{"compound": "wurtzite indium(III) nitride", "method": "RPBE", "remark": "doubtful: it includes the strain energy of another functional's geometry", "E_form [eV/atom]": 0.21, "measured": "formation enthalpy -21 kJ/mol (wurtzite, 298 K)"}